Computed values

PBE0-D3(BJ)//ωB97X-D3(BJ) run on gas-phase ligand exchange Ir(EtCp)(CO)2 + Al(CH3)3 → Ir(CH3)(CO)2 + Al(EtCp)(CH3)2 (remark: not checked against measurements) finished: 298 K enthalpy of the transition structure for elementary step 1 of 2 on the singlet PES relative to infinitely separated reactants = 98.8 kJ mol⁻¹
LAK on r2SCAN geometries run on amorphous indium gallium zinc oxide with an atomic ratio of In:Ga:Zn = 1:2:1, Ga atom (bonded to 5 O; to 4 O without the defect; 3.84 Å from the defect) at an O vacancy with one H 3.5 Å away (charge -1; as H on metal; the missing O was bonded to 1 In and 2 Ga; the metals nearest to the vacant site are In at 1.5 Å, Ga at 1.7 Å, In at 2.6 Å, Ga at 2.9 Å and Ga at 3.2 Å) (remark: such values missed their lab check; a learned potential made the glass; metals trap two of the electrons, and in HSE06 such forms are almost never as stable as charge +1; the sign means little, as η is near 1) finished: nuclear quadrupole coupling constant C_Q of ⁷¹Ga = -11.5 MHz
r2SCAN with half a core hole run on amorphous Ga-Zn mixed oxide with a molar Ga-to-Zn ratio of 1:1, O atom (neighbours Ga at 1.81 Å (which has 4 O), Zn at 1.89 Å (4 O), Ga at 1.90 Å (3 O); 2.96 Å from the defect) at an O vacancy (charge 0; the missing O was bonded to 1 Ga and 2 Zn; nearest metals Ga at 1.5 Å, Zn at 1.8 Å, Zn at 2.1 Å, Ga at 2.8 Å and Ga at 3.3 Å) (remark: such values missed their lab check; a learned potential made the glass) finished: change in oxygen K-edge X-ray absorption onset energy from that of the same atom without the defect = -0.98 eV, shift of the intensity-weighted mean energy of the O K-edge absorption vs. the same atom with the defect absent = -0.13 eV
HSE06 run on wurtzite AlN, S–Zn defect pair (S_N–Zn_Al), charge +1, spin 1/2, about Cs symmetry, nucleus: Al with 4 N at 1.89 to 1.91 Å, 1.91 Å from the atom with the most spin (remark: the isotropic part lacks core polarization) finished: aluminum-27 A-tensor principal value closest to zero = -20.7 MHz, ²⁷Al principal hyperfine constant A_ii (middle in magnitude) = -22.3 MHz, principal ²⁷Al hyperfine coupling of largest magnitude = -22.8 MHz
r2SCAN with HSE06 band edges run on zinc-blende ZnSe (space group F-43m), C on Zn's site finished: most positive stable charge = 2 e
dielectric-dependent r2SCAN hybrid on r2SCAN geometries run on gallium arsenide (GaAs) (space group F-43m), B_Ga substitutional defect at a 90° Shockley partial with As core, Burgers vector 1/6⟨112⟩, line along ⟨110⟩, glide plane (111), core structure: glide set, with the double-period reconstruction, one defect per 16.0 Å of line (remark: the same calculation in r2SCAN missed its lab check in Si) finished: E_b to the dislocation (q = 0, E_b > 0 attractive) = 0.42 eV
DD-PBE0 on HSE06 geometries run on HfZrO4 (space group Pc), W on Hf's site next to a vacancy of O, polar orthorhombic phase, Hf and Zr in alternate (001) planes, charge -1, spin 1/2, on the O site with 1 Hf and 2 Zr at a mean 2.11 Å, about C1 symmetry, nucleus: O with 2 Zr at 2.02 to 2.19 Å and 1 Hf at 2.11 Å, 3.56 Å from the atom with the most spin (remark: this charge is never the stable one; the ground state is unsure) finished: isotropic ¹⁷O HFCC = -4.37 MHz, ¹⁷O anisotropic HFCC A_aniso (A∥ = A_iso + 2A_aniso) = -1.63 MHz, nuclear quadrupole coupling constant of ¹⁷O = 1.35 MHz, local spin population from Voronoi analysis = 0.015 electrons
ωB97M-V/C-PCM//B3LYP-D4 run on aqueous-phase oxidation of SiH(GeH3)2-GeH3 (a model cluster for SiGe) with H2SO5 at the Si-Ge bond, 3 further explicit waters, etchant at 1 mol/L, its parts already together, one-step oxidation (remark: this method missed its lab check; the change with temperature is unreliable; another saddle is lower in this method; ωB97M-V's barriers for Ge and SiGe are far above those from measured etch rates) finished: log10(k_Eyring/s⁻¹) per bond at 80 °C with 1 mol/L pre-associated etchant = -12.9, log10(k_Eyring/s⁻¹) per bond at 130 °C with 1 mol/L pre-associated etchant = -10.9
r2SCAN run on 3C-GaP, Sn at the P position (Sn_P), net spin 1 μB at charge 0 and 0 μB at charge -1 (remark: from an extrapolated curve; such barriers missed their lab check, and real ones can be far lower) finished: classical barrier for hole capture at charge state -1 (configuration-coordinate diagram) = 0.15 eV
ωB97M-V//ωB97X-D3(BJ) run on gas-phase dissociative electron attachment e⁻ + TeCl(OtBu) → TeCl + OtBu⁻ (remark: not checked against measurements) finished: thermochemical threshold at 0 K = 0.49 eV
PBEsol ΔSCF on r2SCAN+rVV10 geometries run on bare anatase-phase TiO2 (101) substrate, Cl atom (bonded to Si, and to Ti of the surface) of intact adsorbed Si2Cl6, coverage 0.86 per nm² (remark: not checked against measurements; at best metastable, as a reacted form is lower) finished: Cl 2p3/2 BE shift (reference: Cl attached to Si in Si2Cl6 vapor) = -0.57 eV
PBEsol on r2SCAN+rVV10 geometries run on short-circuited Mo(110)/Hf0.5Zr0.5O2(001)/Mo(110) capacitor with a polar Pca2_1 film, 8 cation planes thick, ordered alloy, bcc Mo strained to fit the film, abrupt single-domain model, polarization counted from cubic fluorite, with Hf in place of all the outermost cations at its top interface (remark: not checked against measurements; such voltages were far off in lab checks, mostly with the wrong sign) finished: built-in voltage V_bi (top minus bottom electron barrier, D = 0) = -0.06 V
PBEsol at r2SCAN's lattice run on wurtzite ZnO (space group P63mc), S on O's site next to a vacancy of O, charge 0, Cs symmetry, local vibrational mode: the highest of 3, in a phonon gap (remark: its lab check passed, but had no case like this) finished: harmonic vibrational frequency = 348 cm-1
r2SCAN+rVV10 run on H-covered Ge(111) with one adatom bound to each topmost Ge, etch step (*Ge)3GeCl + Cl2(g) → (*Ge)2GeCl2 + *GeCl (Cl2 breaking the Ge-Ge back bond), 1.25 nm² cell (remark: not checked against measurements; a ligand bridges two atoms, which the equation doesn't show; other bonds change too) finished: product energy relative to the separated reactants = -0.51 eV
DD-r2SCAN run on 4H-SiC, As–H defect pair (As_Si–H_i), on the quasi-cubic site of Si, net spin 1 μB at charge +1 and 0 μB at charge 0, in a metastable form at charge +1 (remark: one charge is never the lowest (negative U)) finished: (0/+) donor level above the valence band = 0.78 eV, (0/+) donor level below the conduction band = 2.73 eV
r2SCAN with half a core hole run on amorphous In-Zn mixed oxide with a molar In-to-Zn ratio of 1:2, O atom (neighbours Zn at 2.00 Å (which has 3 O), Zn at 2.02 Å (4 O), In at 2.11 Å (4 O), In at 2.31 Å (6 O); 2.66 Å from the defect) at an O vacancy (charge 0; the missing O was bonded to 2 In and 2 Zn; nearest metals In at 1.8 Å, Zn at 1.8 Å, Zn at 2.5 Å, In at 2.7 Å and Zn at 3.1 Å) (remark: such values missed their lab check; a learned potential made the glass) finished: change in oxygen K-edge X-ray absorption onset energy from that of the same atom without the defect = -0.46 eV, shift of the intensity-weighted mean energy of the O K-edge absorption vs. the same atom with the defect absent = -0.33 eV
r2SCAN+rVV10 on r2SCAN geometries run on extra nickel atom in compacted amorphous SiO2, mean over cells' lowest sites (remark: not checked against measurements; the glass is a bond-switching model) finished: (+/2+) double donor level above the valence band = 1.97 eV, (0/+) donor level above the valence band = 3.67 eV, (−/0) acceptor level above the valence band = 4.75 eV
rev-vdW-DF2 run on bare copper (111) substrate, band of the antisymmetric Mo-C stretch of C bonded to Mo and O (3 modes per cell) at the reacting site after the step Mo(CO)6 → Mo(CO)5* + CO*, 0.9 nm² cell (remark: not checked against measurements; the product may have lower forms) finished: IR intensity per cell with the field normal to the surface = 0.1 km/mol
DD-r2SCAN run on rhombohedral perovskite LaAlO3, Cu at the Al position (Cu_Al), net spin 2 μB at charge 0 and 1 μB at charge -1 (remark: from an extrapolated curve; such barriers missed their lab check, and real ones can be far lower) finished: E_b,n (classical, CC diagram, q = 0 before capture) = 1.43 eV
r2SCAN run on tantalum nitride (Ta4N5) (space group I4/m), interstitial B (B_i) diffusion (remark: not checked against measurements; one hop wasn't confirmed by a DFT saddle, so a barrier may be higher; a lower path may have been missed) finished: classical migration barrier in the [001] direction (no zero-point correction) = 2.18 eV, ZPE-corrected diffusion barrier along [001] = 2.17 eV
rev-vdW-DF2 run on reaction Ni(iPr-dad)2(g) + SiH3Cl(g) → NiSi(s) + 2 iPr-dad(g) + H2(g) + HCl(g), iPr-dad: 1,4-diisopropyl-1,4-diazabutadiene (remark: this method missed its lab check, putting depositions too far uphill) finished: ΔE_rxn (electronic) = 0.38 eV, reaction free energy at 200 °C with each gas at 1 bar = -1.30 eV, reaction free energy at 300 °C with each gas at 1 bar = -1.62 eV, reaction free energy at 400 °C with each gas at 1 bar = -1.94 eV
r2SCAN run on 2H-MoS2 (space group P63/mmc), O on S's site next to Ti on Mo's site, 2H polytype, at the measured lattice, charge 0, Cs symmetry, local vibrational mode: the 4th highest of 4, mostly of atoms other than the defect's O, in a phonon gap finished: largest single-atom fractional contribution to the kinetic energy of the mode among 3 nearby sulfur atoms = 0.19, higher of the kinetic energy distribution (KED) fractions for the 2 molybdenum atoms 2.04 Å from the defect's oxygen = 0.15, fraction of the mode's kinetic energy on a Mo atom 2.04 Å from the defect's O atom (smaller fraction of 2 such atoms) = 0.14, kinetic energy fraction of the mode localized on a Ti neighbor at 1.99 Å from the defect O = 0.10, modal KE fraction (nearby S, 2nd highest value of 3) = 0.08, fractional contribution of a nearby sulfur atom to the kinetic energy of the mode (3rd highest of 3 such contributions) = 0.07
r2SCAN+rVV10 run on NH2-terminated α-cristobalite SiO2(101) at 4.9 NH2 nm⁻², etch step (*O)SiF3 + HF(g) + NH3(g) → *OH + NH3(g) + SiF4(g) (HF breaking the last Si-O back bond, with NH3 as the proton's relay; once the site has reacted with 2 HF), 1.63 nm² cell (remark: not checked against measurements; the surface is metastable, as it has a lower form) finished: simultaneous adsorption energy of both reactant molecules (below zero when bound) = -1.36 eV, net energy change from isolated reactants to isolated products = 0.25 eV, reaction energy ΔE at the most favourable site found (isolated reactants to isolated products) = -0.06 eV, reaction energy ΔE_r (free reactants to adsorbed products, desorption excluded) = -1.00 eV
rev-vdW-DF2 run on free-standing 1T-ZrSe2 monolayer with Fe at the Zr site (remark: depends on the cell's size; not checked against measurements) finished: formation energy when neutral (from bcc Fe and hcp Zr) = 4.65 eV